## NbCrGe (space group P-62m), (10-10) surface, 17.4 Å film
r²SCAN results
remark: doubtful
mean density of states in a window of roughly ±0.2 eV centred on EF: 0.654 states/eV per atom

## orthorhombic PdNiGe(010) slab (space group Amm2, orthorhombic), 22.2 Å film
r²SCAN results
mean density of states in a window of roughly ±0.2 eV centred on EF: 0.316 states/eV per atom

## MgAl5, slab model of the (010) surface, about 7 Å thick ({110} on the underlying cubic axes), with Zn for the outermost Al
LDA results
remark: doubtful
mean density of states in a window of roughly ±0.2 eV centred on EF: 0.265 states/eV per atom

## orthorhombic IrNiGe2(100) slab (space group Pmn2_1, orthorhombic), 7.3 Å film
PBE results
mean density of states in a window of roughly ±0.2 eV centred on EF: 0.603 states/eV per atom

## orthorhombic PtSi (space group Pnma)
optB88-vdW results
mean density of states in a window of roughly ±0.2 eV centred on EF: 0.229 states/eV per atom

## W(110) slab, 11.2 Å film
PBE results
mean density of states in a window of roughly ±0.2 eV centred on EF: 0.690 states/eV per atom

## monoclinic CdFeCl4 (space group C2/m, monoclinic), atomically thin sheet, 1 layer
rev-vdW-DF2 results
mean density of states in a window of roughly ±0.2 eV centred on EF: 0.648 states/eV per atom
near-EF spin polarization: -100 %
largest local magnetic moment (spin contribution): 3.508 μ_B

## tetragonal YNi2B2C (space group I4/mmm, tetragonal)
r²SCAN results
mean density of states in a window of roughly ±0.2 eV centred on EF: 0.458 states/eV per atom